Computed values

* NbS2Br2, two-dimensional structure: WC ionization energy 5.62 eV
* BaZrO3 (R-3c), (11-20)-oriented surface, 8.9 Å thin film: HSE06 ionization energy 6.79 eV